Calculated properties

* free-standing (110) slab of polar orthorhombic (Pca21) ZrO2 with 8 cation layers, polar c axis, coverage of 4 H2O per 37 Å² on each face: r²SCAN+rVV10 (remark: not checked against measurements; some molecules are loosely bound and turn easily; sensitive to the arrangement of H) vacuum-level difference ΔE_vac between the two sides (absolute value) 0.00 eV, IE shift vs. bare film (from bulk Ev, avg. of both faces) 0.70 eV
* freestanding (110)-oriented tetragonal Hf0.5Zr0.5O2 (P42/nmc) thin film with a thickness of 6 cation layers, indices based on a 3.6 × 3.6 × 5.2 Å unit cell, layered Hf/Zr ordering, 3 adsorbed H2O per face, 26 Å² surface cell: LDA on r²SCAN+rVV10 geometries (remark: not checked against measurements; some molecules are loosely bound and turn easily; sensitive to the arrangement of H) vacuum-level difference ΔE_vac between the two sides (absolute value) 0.32 eV
* a free-standing (110) film of 8 cation layers cut from cubic (Fm-3m) HfO2, with 2 H2O taken up on each face per 36 Å² cell: r²SCAN+rVV10 (remark: not checked against measurements; the film left that phase as it relaxed, and what it became depends on the search; sensitive to the arrangement of H) vacuum-level difference ΔE_vac between the two sides (absolute value) 0.01 eV
* isolated TiO2(101) slab of 4 cation layers cleaved from bulk anatase (I41/amd), cell: 2×1, cell area: 39 Å², H2O uptake: 4 per face per cell: r²SCAN on r²SCAN+rVV10 geometries (remark: not checked against measurements; some molecules are loosely bound and turn easily; sensitive to the arrangement of H) vacuum-level difference ΔE_vac between the two sides (absolute value) 0.01 eV